Calculated properties

r²SCAN+SOC predicts that monoclinic Cs₂NaGaI₄ (space group P2/m) has a formation energy from the elements of -1.40 eV atom⁻¹.
PBEsol+U predicts that tetragonal AgZnPO₄ (space group I-4) has a second-order elastic constant C33 of 91.11 GPa, a second-order elastic constant C44 of 22.55 GPa, a Voigt-Reuss-Hill Poisson ratio ν_VRH of 0.394, a longitudinal acoustic velocity (polycrystalline average) of 4.823 km/s, an aggregate shear-wave velocity VS of 2.015 km/s and a Debye temperature from elastic constants of 281.1 K.
DFT-LDA predicts that monoclinic KCdClBr₂ (space group P2₁/m) (remark: doubtful: it includes the strain energy of another functional's geometry) has a formation energy from the elements of -1.50 eV atom⁻¹.
PET-OMat-S (machine-learned potential) predicts that rhombohedral Ba₂PI (space group R-3m) has a lowest zone-centre optic mode frequency (negative when imaginary) of 48.58 1/cm, a directionally averaged lattice thermal conductivity κL at 300 K of 1.266 W m⁻¹ K⁻¹, a phonon thermal conductivity κph in the plane normal to c at 300 K of 1.491 W m⁻¹ K⁻¹, a c-axis lattice thermal conductivity at 300 K of 0.815 W m⁻¹ K⁻¹ and a mean phonon thermal conductivity κph at 300 K, excluding phonon-isotope scattering of 1.268 W m⁻¹ K⁻¹.
MACE-MPA-0 (machine-learned potential) gives CrCuTe4 (space group P2/m) (+3% biaxial strain in the (100) plane) an atomic volume of 27.8 Å3/atom.
PET-OMAD-S (machine-learned potential) gives hexagonal La₂CuZnSi₂ (space group P-6m2) (remark: without LO-TO splitting) a highest phonon wavenumber at q = 0 (without LO–TO splitting) of 325 1/cm.
GGA-PBEsol gives TiAl3Co4 (space group Im-3m) an aggregate shear-wave velocity VS of 3.854 km/s and a Debye temperature from elastic constants of 565.8 K.
r²SCAN gives triclinic Li₂Ca₂BrCl₅ (space group P1) (remark: doubtful) an electron effective mass of 0.44 mₑ.
MACE-MPA-0 (machine-learned potential) predicts that D022 NbAl₃ (space group I4/mmm) (-1.6% biaxial strain in the (110) plane) (remark: without LO-TO splitting) has a highest phonon wavenumber at q = 0 (without LO–TO splitting) of 401 1/cm.
rMS-RPBEl gives tetragonal TiCrRu₆ (space group P4/mmm) an atomic volume of 13.6 Å3/atom.
GGA-PBEsol predicts that tetragonal TiPd₄ (space group I4/m) has an atomic volume of 14.6 Å3/atom.
HSE predicts that monoclinic RbCsAg₃AuAs₂ (space group Cm) has a calculated smallest direct gap of 1.324 eV and a directionally averaged hole effective mass (harmonic mean) of 0.462 mₑ.